r²SCAN run on titanium molybdenum germanide (TiMoGe) (No. 62) finished: imaginary dielectric function ε2 (interband only) at 3 eV = 21, imaginary dielectric function ε2 (interband only) at 5 eV = 8.9
r²SCAN run on calcium zinc silicide (CaZnSi) (No. 194) finished: imaginary dielectric function ε2 (interband only) at 3 eV = 9.2, imaginary dielectric function ε2 (interband only) at 5 eV = 7.8
r²SCAN run on LaPd2Au (P4/mmm) finished: imaginary dielectric function ε2 (interband only) at 0.5 eV = 17, imaginary dielectric function ε2 (interband only) at 0.75 eV = 25, imaginary dielectric function ε2 (interband only) at 1 eV = 33, imaginary dielectric function ε2 (interband only) at 1.25 eV = 33, imaginary dielectric function ε2 (interband only) at 1.5 eV = 25, imaginary dielectric function ε2 (interband only) at 2 eV = 17
r²SCAN run on Ca-Au-Ga compound Ca2AuGa7 (No. 115) finished: imaginary dielectric function ε2 (interband only) at 3 eV = 18, imaginary dielectric function ε2 (interband only) at 5 eV = 5.9
r²SCAN run on A15 V3Al finished: imaginary dielectric function ε2 (interband only) at 3 eV = 19, imaginary dielectric function ε2 (interband only) at 5 eV = 9.2
r²SCAN run on Ca-Ag-Ga-Sn compound Ca2Ag3Ga4Sn (No. 115) finished: imaginary dielectric function ε2 (interband only) at 0.5 eV = 77, imaginary dielectric function ε2 (interband only) at 0.75 eV = 53, imaginary dielectric function ε2 (interband only) at 1 eV = 24, imaginary dielectric function ε2 (interband only) at 1.25 eV = 14, imaginary dielectric function ε2 (interband only) at 1.5 eV = 12, imaginary dielectric function ε2 (interband only) at 2 eV = 16
r²SCAN run on titanium molybdenum gallium carbide (TiMoGaC) (No. 186) finished: imaginary dielectric function ε2 (interband only) at 3 eV = 20, imaginary dielectric function ε2 (interband only) at 5 eV = 15
r²SCAN run on Ce2ONSe (P3m1) finished: imaginary dielectric function ε2 (interband only) at 0.5 eV = 3.9, imaginary dielectric function ε2 (interband only) at 0.75 eV = 1.7, imaginary dielectric function ε2 (interband only) at 1 eV = 2.1, imaginary dielectric function ε2 (interband only) at 1.25 eV = 1.3, imaginary dielectric function ε2 (interband only) at 1.5 eV = 0.19, imaginary dielectric function ε2 (interband only) at 2 eV = 1.8
r²SCAN run on Sr-Mg-Ru-Ga compound SrMgRuGa2 (No. 123) finished: imaginary dielectric function ε2 (interband only) at 3 eV = 15, imaginary dielectric function ε2 (interband only) at 5 eV = 6.0
r²SCAN run on Mg-Rh-In compound MgRh3In2 (No. 164) finished: imaginary dielectric function ε2 (interband only) at 3 eV = 9.7, imaginary dielectric function ε2 (interband only) at 5 eV = 10
r2SCAN+rVV10 run on rock-salt EuSe finished: imaginary dielectric function ε2 (interband only) at 0.5 eV = 12, imaginary dielectric function ε2 (interband only) at 0.75 eV = 11, imaginary dielectric function ε2 (interband only) at 1 eV = 6.8, imaginary dielectric function ε2 (interband only) at 1.25 eV = 4.8, imaginary dielectric function ε2 (interband only) at 1.5 eV = 3.7, imaginary dielectric function ε2 (interband only) at 2 eV = 2.1
r²SCAN run on Sr-Mg-In compound SrMgIn (No. 129) finished: imaginary dielectric function ε2 (interband only) at 3 eV = 9.6, imaginary dielectric function ε2 (interband only) at 5 eV = 2.8
r2SCAN+rVV10 run on SrSb2 (Pnma) finished: imaginary dielectric function ε2 (interband only) at 0.5 eV = 7.5, imaginary dielectric function ε2 (interband only) at 0.75 eV = 8.4, imaginary dielectric function ε2 (interband only) at 1 eV = 10, imaginary dielectric function ε2 (interband only) at 1.25 eV = 11, imaginary dielectric function ε2 (interband only) at 1.5 eV = 16, imaginary dielectric function ε2 (interband only) at 2 eV = 18
r²SCAN run on Sc-Fe-Ga compound Sc6FeGa2 (No. 189) finished: imaginary dielectric function ε2 (interband only) at 0.5 eV = 44, imaginary dielectric function ε2 (interband only) at 0.75 eV = 44, imaginary dielectric function ε2 (interband only) at 1 eV = 45, imaginary dielectric function ε2 (interband only) at 1.25 eV = 24, imaginary dielectric function ε2 (interband only) at 1.5 eV = 19, imaginary dielectric function ε2 (interband only) at 2 eV = 13
r²SCAN run on rhodium iridium boride (RhIrB) (No. 11) finished: imaginary dielectric function ε2 (interband only) at 0.5 eV = 73, imaginary dielectric function ε2 (interband only) at 0.75 eV = 46, imaginary dielectric function ε2 (interband only) at 1 eV = 35, imaginary dielectric function ε2 (interband only) at 1.25 eV = 32, imaginary dielectric function ε2 (interband only) at 1.5 eV = 29, imaginary dielectric function ε2 (interband only) at 2 eV = 22
r²SCAN run on Mg-Ag-Ga compound MgAg2Ga4 (No. 44) finished: imaginary dielectric function ε2 (interband only) at 3 eV = 7.2, imaginary dielectric function ε2 (interband only) at 5 eV = 3.6
r²SCAN run on Ag-Au-Sn compound Ag5Au6Sn (No. 71) finished: imaginary dielectric function ε2 (interband only) at 3 eV = 6.7, imaginary dielectric function ε2 (interband only) at 5 eV = 4.3
r²SCAN run on Ca-In-Ga compound Ca3In12Ga (No. 123) finished: imaginary dielectric function ε2 (interband only) at 3 eV = 6.1, imaginary dielectric function ε2 (interband only) at 5 eV = 3.4
r²SCAN run on Ti6ZnIn (P4/mmm) finished: imaginary dielectric function ε2 (interband only) at 0.5 eV = 74, imaginary dielectric function ε2 (interband only) at 0.75 eV = 58, imaginary dielectric function ε2 (interband only) at 1 eV = 41, imaginary dielectric function ε2 (interband only) at 1.25 eV = 35, imaginary dielectric function ε2 (interband only) at 1.5 eV = 31, imaginary dielectric function ε2 (interband only) at 2 eV = 22
r²SCAN run on Y-Mg-Ru compound YMgRu (No. 189) finished: imaginary dielectric function ε2 (interband only) at 0.5 eV = 59, imaginary dielectric function ε2 (interband only) at 0.75 eV = 52, imaginary dielectric function ε2 (interband only) at 1 eV = 64, imaginary dielectric function ε2 (interband only) at 1.25 eV = 40, imaginary dielectric function ε2 (interband only) at 1.5 eV = 30, imaginary dielectric function ε2 (interband only) at 2 eV = 28
r²SCAN run on Y-Mg-In compound Y2MgIn (No. 123) finished: imaginary dielectric function ε2 (interband only) at 0.5 eV = 3.9, imaginary dielectric function ε2 (interband only) at 0.75 eV = 7.1, imaginary dielectric function ε2 (interband only) at 1 eV = 19, imaginary dielectric function ε2 (interband only) at 1.25 eV = 31, imaginary dielectric function ε2 (interband only) at 1.5 eV = 30, imaginary dielectric function ε2 (interband only) at 2 eV = 21
r²SCAN run on Ni-Cu-Zn compound NiCuZn6 (No. 139) finished: imaginary dielectric function ε2 (interband only) at 0.5 eV = 77, imaginary dielectric function ε2 (interband only) at 0.75 eV = 60, imaginary dielectric function ε2 (interband only) at 1 eV = 25, imaginary dielectric function ε2 (interband only) at 1.25 eV = 11, imaginary dielectric function ε2 (interband only) at 1.5 eV = 9.7, imaginary dielectric function ε2 (interband only) at 2 eV = 22
r²SCAN run on Ta-Rh-Pd compound Ta2Rh3Pd3 (No. 47) finished: imaginary dielectric function ε2 (interband only) at 3 eV = 33, imaginary dielectric function ε2 (interband only) at 5 eV = 9.2
r²SCAN run on Y-Ni-In compound Y2Ni2In (No. 65) finished: imaginary dielectric function ε2 (interband only) at 3 eV = 12, imaginary dielectric function ε2 (interband only) at 5 eV = 6.4
r²SCAN run on Zr4AgN2 (Cmcm) finished: imaginary dielectric function ε2 (interband only) at 3 eV = 11, imaginary dielectric function ε2 (interband only) at 5 eV = 7.7
r²SCAN run on CaPd4AuSn2 (R-3m) finished: imaginary dielectric function ε2 (interband only) at 0.5 eV = 62, imaginary dielectric function ε2 (interband only) at 0.75 eV = 38, imaginary dielectric function ε2 (interband only) at 1 eV = 19, imaginary dielectric function ε2 (interband only) at 1.25 eV = 13, imaginary dielectric function ε2 (interband only) at 1.5 eV = 9.7, imaginary dielectric function ε2 (interband only) at 2 eV = 10
r²SCAN run on Hf-Rh-Pd compound Hf5Rh4Pd (No. 123) finished: imaginary dielectric function ε2 (interband only) at 3 eV = 6.8, imaginary dielectric function ε2 (interband only) at 5 eV = 13
r²SCAN run on Ca-Sc-Al compound Ca3ScAl8 (No. 156) finished: imaginary dielectric function ε2 (interband only) at 3 eV = 16, imaginary dielectric function ε2 (interband only) at 5 eV = 5.8
r²SCAN run on niobium platinum nitride (Nb3PtN) (No. 63) finished: imaginary dielectric function ε2 (interband only) at 0.5 eV = 96, imaginary dielectric function ε2 (interband only) at 0.75 eV = 56, imaginary dielectric function ε2 (interband only) at 1 eV = 47, imaginary dielectric function ε2 (interband only) at 1.25 eV = 43, imaginary dielectric function ε2 (interband only) at 1.5 eV = 34, imaginary dielectric function ε2 (interband only) at 2 eV = 30
r²SCAN run on CaNi3Ga2 (P6/mmm) finished: imaginary dielectric function ε2 (interband only) at 0.5 eV = 55, imaginary dielectric function ε2 (interband only) at 0.75 eV = 49, imaginary dielectric function ε2 (interband only) at 1 eV = 51, imaginary dielectric function ε2 (interband only) at 1.25 eV = 30, imaginary dielectric function ε2 (interband only) at 1.5 eV = 16, imaginary dielectric function ε2 (interband only) at 2 eV = 9.1
r²SCAN run on TaAu3 (P4/mmm) finished: imaginary dielectric function ε2 (interband only) at 0.5 eV = 61, imaginary dielectric function ε2 (interband only) at 0.75 eV = 45, imaginary dielectric function ε2 (interband only) at 1 eV = 32, imaginary dielectric function ε2 (interband only) at 1.25 eV = 28, imaginary dielectric function ε2 (interband only) at 1.5 eV = 20, imaginary dielectric function ε2 (interband only) at 2 eV = 15
r²SCAN run on Mg-Ru-Bi compound MgRuBi (No. 129) finished: imaginary dielectric function ε2 (interband only) at 3 eV = 8.8, imaginary dielectric function ε2 (interband only) at 5 eV = 8.6